MgHg2ZnTe2S2 (space group Fmm2) by LDA -> enthalpy of mixing ΔH_mix from the I-42m end members MgHg2ZnS4 and MgHg2ZnTe4 42.73 meV per atom